pristine Mo(110) surface, reaction AlCl3 → AlCl2* + Cl* (dissociative adsorption), 1.12 nm² cell
functional: RPBE//r²SCAN+rVV10
remark: not checked against measurements; other bonds change too
energy of the product relative to the separated reactants: -2.31 eV

non-crystalline SiO2, reaction Si-O + NH3 → Si-NH2 + H-O of one molecule with one Si-O bond, at one 1.65 Å bond picked for a low transition state and for a low product, with the attacked Si bonded to 4 O, and the leaving O to 2 Si at an angle of 157° to the bond
functional: rev-vdW-DF2 on r²SCAN+rVV10 geometries
remark: the same calculation in r2SCAN+rVV10 missed its lab check on reaction energies; a learned potential made the glass
reaction energy ΔE referenced to the isolated molecule and the bare glass, negative if favorable: -0.10 eV

the reaction CHCHCHCCH* → CHCCHCHC* + H* on Ru(10-11)
functional: rev-vdW-DF2
remark: not checked against measurements
surface reaction energy ΔE, each adsorbate in its own cell: -0.40 eV

loss of one H atom from adsorbed PH3 to the Rh(111) surface, leaving PH2* and H*
functional: optB88-vdW//rev-vdW-DF2
remark: not checked against measurements
surface reaction energy ΔE, each adsorbate in its own cell: -0.70 eV